First-principles data

1. 1L-WSi2N4/1L-MgPSe3: r²SCAN+rVV10 adhesion energy 15.2 meV Å⁻², van der Waals gap 3.31 angstrom, interfacial dipole step ΔV -0.120 eV
2. 1L-PdSe2/1L-SnS2: r²SCAN+rVV10 adhesion energy 13.1 meV Å⁻², van der Waals gap 3.31 angstrom, interfacial dipole step ΔV -0.0274 eV
3. 1L-WSe2/1L-BiTeBr: r²SCAN+rVV10 (remark: unreliable, as it has next to no gap) adhesion energy 12.7 meV Å⁻², van der Waals gap 3.49 angstrom, interfacial dipole step ΔV -0.0520 eV
4. 1L-LaOBr/1L-antimonene: r²SCAN+rVV10 adhesion energy 9.96 meV Å⁻², van der Waals gap 3.73 angstrom, interfacial dipole step ΔV -0.102 eV
5. 1L-GaS/1L-MoTeSe: r²SCAN+rVV10 adhesion energy 14.7 meV Å⁻², van der Waals gap 3.51 angstrom, interfacial dipole step ΔV -0.0640 eV
6. 1L-WSeS/1L-MoSeTe: r²SCAN+rVV10 adhesion energy 17.7 meV Å⁻², van der Waals gap 3.66 angstrom, interfacial dipole step ΔV 0.106 eV
7. 1L-BN/1L-ZrNI: r²SCAN+rVV10 adhesion energy 15.8 meV Å⁻², van der Waals gap 3.62 angstrom, interfacial dipole step ΔV -0.108 eV
8. LaOI on HfS3: r²SCAN+rVV10 adhesion energy 12.8 meV Å⁻², van der Waals gap 3.62 angstrom, interfacial dipole step ΔV -0.0241 eV
9. 1L-Bi2Te3/1L-MgAl2Se4: r²SCAN+rVV10 adhesion energy 12.1 meV Å⁻², van der Waals gap 3.63 angstrom, interfacial dipole step ΔV 0.108 eV
10. 1L-BiTeI/1L-MoxW1−xTe2 (x = 0.5): r²SCAN+rVV10 (remark: unreliable, as it has next to no gap) adhesion energy 13.4 meV Å⁻², van der Waals gap 3.79 angstrom, interfacial dipole step ΔV 0.0220 eV
11. 1L-CH/1L-MoO3: r²SCAN+rVV10 (remark: unreliable, as it has next to no gap) adhesion energy 17.3 meV Å⁻², van der Waals gap 2.24 angstrom
12. 1L-HfSeS/1L-MoSi2N4: r²SCAN+rVV10 adhesion energy 16.8 meV Å⁻², van der Waals gap 3.32 angstrom, interfacial dipole step ΔV 0.0942 eV
13. Bi2Te2S on MoTeS: r²SCAN+rVV10 adhesion energy 15.7 meV Å⁻², van der Waals gap 3.53 angstrom, interfacial dipole step ΔV -0.0939 eV
14. 1L-In2Se3-tet/1L-SnSb2Te4: r²SCAN+rVV10 adhesion energy 13.3 meV Å⁻², van der Waals gap 3.59 angstrom, interfacial dipole step ΔV 0.00753 eV
15. 1L-MoxW1−xSe2 (x = 0.5)/1L-WTe2: r²SCAN+rVV10 adhesion energy 17.4 meV Å⁻², van der Waals gap 3.72 angstrom, interfacial dipole step ΔV 0.0424 eV
16. GeSe on HfNBr: r²SCAN+rVV10 adhesion energy 15.6 meV Å⁻², van der Waals gap 3.38 angstrom, interfacial dipole step ΔV 0.135 eV
17. PtSTe on MoTe2: r²SCAN+rVV10 adhesion energy 15.7 meV Å⁻², van der Waals gap 3.88 angstrom, interfacial dipole step ΔV -0.0184 eV
18. 1L-WSSe/1L-CdPSe3: r²SCAN+rVV10 adhesion energy 15.1 meV Å⁻², van der Waals gap 3.55 angstrom, interfacial dipole step ΔV 0.00592 eV
19. 1L-LaOCl/1L-HfS2: r²SCAN+rVV10 adhesion energy 11.7 meV Å⁻², van der Waals gap 3.30 angstrom, interfacial dipole step ΔV -0.0754 eV
20. 1L-MoSe2/1L-PtTeSe: r²SCAN+rVV10 adhesion energy 16.3 meV Å⁻², van der Waals gap 3.47 angstrom, interfacial dipole step ΔV -0.122 eV
21. 1L-antimonene/1L-ZrNCl: r²SCAN+rVV10 adhesion energy 10.6 meV Å⁻², van der Waals gap 3.63 angstrom, interfacial dipole step ΔV 0.118 eV
22. BN on Bi2Te2Se: r²SCAN+rVV10 adhesion energy 14.1 meV Å⁻², van der Waals gap 3.60 angstrom, interfacial dipole step ΔV -0.218 eV
23. 1L-SnSe/1L-SnSe2: r²SCAN+rVV10 (remark: unreliable, as it has next to no gap) adhesion energy 18.9 meV Å⁻², van der Waals gap 3.27 angstrom, interfacial dipole step ΔV -0.511 eV
24. 1L-In2Se3-down/1L-phosphorene: r²SCAN+rVV10 adhesion energy 15.1 meV Å⁻², van der Waals gap 3.49 angstrom, interfacial dipole step ΔV -0.0525 eV